A hafnium–chlorine defect pair (Hf(Zr)–Cl(O)) in baddeleyite (ZrO2) (charge 0, spin 1/2, on the O site with 3 Zr at a mean 2.09 Å, about C1 symmetry, nucleus: O with 4 Zr at 2.10 to 2.30 Å, 2.1 Å from the atom with the most spin) was studied in HSE, where its smallest-magnitude principal value of the ¹⁷O hyperfine tensor equals 7.00 MHz, its principal component of A(¹⁷O) with the second-largest magnitude equals 9.79 MHz, its ¹⁷O HFC principal value Aii (greatest in magnitude) equals -11.6 MHz and its A_iso^core(¹⁷O) equals 2.98 MHz.
an intermediate of the gas-phase protolysis PtCl2(CO)2 + CH3C(O)OH → Pt(CH3C(O)O)Cl(CO)2 + HCl (singlet state, with the old H-O and the new Pt-O as its only reacting bonds) was studied in ωB97X-D3(BJ), where its H–Cl distance (bond formed in the reaction) equals 1.73 Å and its Mayer bond order of the new H–Cl bond made by the reaction equals 0.37.
The reaction O-H* + SiH3(NiPr2) → O-SiH3* + HNiPr2 (first ligand exchange) on low-quartz SiO2(0001) with 9.7 geminal silanols per nm² (1.44 nm² supercell) was studied in r²SCAN+rVV10 (remark: the saddle covers only part of the step), where its ZPE contribution to the surface reaction barrier Ea, referenced to the adsorbed reactant equals -0.05 eV and its zero-point energy correction to the transition-state energy relative to the separated reactants equals -0.06 eV.
An O atom (bonded to 3 In; 2.95 Å from the defect) at two interstitial H from a split H2 (charge 0; as one H on metal and a hydroxyl; the metals nearest to either H are In at 1.7 Å, In at 2.7 Å, In at 2.8 Å, In at 2.9 Å and In at 3.2 Å) in amorphous In2O3 was studied in r²SCAN (remark: not checked against measurements; a learned potential made the glass; includes a lasting rearrangement of the glass; with the core hole its sign may differ), where its initial-state contribution to the O 1s binding energy shift from the average over O atoms in the defect-free film equals -0.34 eV and its initial-state O 1s core-level binding energy shift relative to the same atom in the defect-free structure equals 0.12 eV.
A C atom (in C4H12N2Ti; bonded to 3 H and N; one of 4 alike) of the adsorbed product of the step O-H* + O-Ti(NMe2)3* → (O)2Ti(NMe2)2* + HNMe2 (earlier: Ti(NMe2)4 binds at O-H and loses NMe2 as HNMe2) on amorphous Ta2O5 bearing 4.7 OH groups per square nanometer (θ = 0.79 nm⁻²) was studied in PBEsol ΔSCF on r²SCAN+rVV10 geometries (remark: not checked against measurements; one small patch, and a learned potential made the glass; the surface is metastable, as it has a lower form; the product may have lower forms), where its ΔBE(C 1s) referenced to C with 3 H neighbors and one N neighbor in gaseous Ti(NMe2)4, 8-atom average equals -0.86 eV.
the reaction Ni(Me-amd)* → Ni* + Me-amd* on Al-terminated Ni2Al3(10-11) (Me-amd: N,N'-dimethylacetamidinate) was studied in harmonic transition-state theory on r²SCAN+rVV10//rev-vdW-DF2 (remark: the same calculation in rev-vdW-DF2 missed its lab check on barriers), where its log10(kf/s⁻¹) at 200 °C equals 4.7, its log10(kf/s⁻¹) at 300 °C equals 6.1, its log10(kf/s⁻¹) at 400 °C equals 7.0 and its log10 of the backward rate constant in site⁻¹ s⁻¹ at 300 °C and unit coverages equals 4.6.
Sn4 cluster adsorbed on clean TaC(100) (most stable isomer lying flat on the surface) was studied in r²SCAN+rVV10, where its minimum Sn–Sn distance within the cluster equals 3.24 Å, its nearest-neighbour distance to surface C equals 2.27 Å, its net Bader charge of the cluster equals 0.65 e, its cluster-projected net spin moment, Hirshfeld scheme equals 0.0 μ_B and its cluster–support adhesion energy, E_adh (gas-phase cluster fixed in the adsorbed geometry as reference, positive for binding) equals 8.28 eV.
Within HSE, an oxygen divacancy (V(O)–V(O)) in zircon-type ZrSiO4 (charge +1, spin 1/2, about C2v symmetry, nucleus: O with 1 Si at 1.63 Å and 2 Zr at 2.16 to 2.24 Å, 3.52 Å from the atom with the most spin, mean of 4 alike) is found to have a smallest-magnitude principal value of the ¹⁷O hyperfine tensor of -1.38 MHz, a principal component of A(¹⁷O) with the second-largest magnitude of -1.46 MHz, a ¹⁷O HFC principal value Aii (greatest in magnitude) of -5.89 MHz and an A_iso^core(¹⁷O) of 0.99 MHz.
a silicon dangling bond back-bonded to three oxygen atoms near the interface of SiO2 with Si(001) (3.1 Å into the amorphous SiO2 from interface 1, total charge 0, reaction: Si• + HF → Si-F + H) was studied in r²SCAN + harmonic transition-state theory (remark: one path at one site in one model; the products have a lower arrangement; only H's modes are counted, with one too many at the saddle; no tunnelling; not checked against measurements), where its reverse H/D kinetic isotope effect at 125 °C equals 0.6 and its reverse H/D kinetic isotope effect at 400 °C equals 0.8.
Within HISS, a platinum substitutional in cubic diamond (C) (net magnetization 3 μB (q = -1), 2 μB (q = -2)) (remark: such barriers missed their lab check, and real ones can be far lower) is found to have a Marcus activation energy for electron capture by the defect in charge state -1 of 0.00 eV.
Within RPBE on r²SCAN geometries, an excess P atom in non-crystalline Ta4N (starting positions at the largest voids, after relaxation, mean over sites) (remark: the same calculation in r2SCAN missed its lab check; a learned potential made the glass; single hops understate the barrier to diffusion) is found to have a minimum migration energy for one hop of 2.03 eV and a solution energy at the easiest hop's saddle against bulk P of -0.17 eV.
SrO:Mg (rock salt, 1 Mg_Sr in 16 f.u.) (T = 0 K, single domain, constant-strain conditions, stress-free R3m geometry, pseudo-cubic c ≥ b ≥ a) was studied in GGA-PBEsol (remark: the same calculation in r2SCAN+rVV10 missed its lab check), where its directionally averaged static relative permittivity εr equals 18.5, its a-axis static dielectric constant equals 18.5, its b-axis static k value equals 18.5 and its static relative permittivity along the c axis equals 18.5.
A fluorine–calcium defect pair (F(i)–Ca(Ga)) in wurtzite GaN in P6_3mc (charge -1, C1 symmetry, local vibrational mode: the 3rd highest of 9, mostly of atoms other than the defect's F) was studied in PBEsol at r²SCAN's lattice (remark: may lie within the host's longitudinal optical band), where its harmonic vibrational frequency equals 802 cm^-1.
Within r²SCAN+rVV10//rev-vdW-DF2, the reaction Sc(acac)3* → Sc(CH3C(O)CHC(CH2)O)(acac)2* + H* on Al/Sc-terminated Al3Sc(111) precovered with 4.9 CH3 per nm² (2.03 nm² cell, acac: acetylacetonate) (remark: the same calculation in rev-vdW-DF2 missed its lab check on clean surfaces' barriers) is found to have a forward barrier Ea,fwd, referenced to the adsorbed reactant of 1.23 eV.
Within rev-vdW-DF2//r²SCAN+rVV10, the reaction La(C2H5)2* + Cl* → La vacancy + LaCl(C2H5)2(g) at a top La atom (originally bonded to 8 Cl) on LaCl3(10-10) (1.96 nm² supercell) (remark: not checked against measurements) is found to have an E_des(etch product) of 4.07 eV.
Within PBE0-D3(BJ)//ωB97X-D3(BJ), the gas-phase oxidative addition of CH3OH to IrH(CO)3 to form IrH2(CH3O)(CO)3 (remark: the same calculation in ωB97M-V missed its lab check on transition metals' reaction enthalpies) is found to have a ΔH_rxn at 298 K of 10.4 kJ/mol.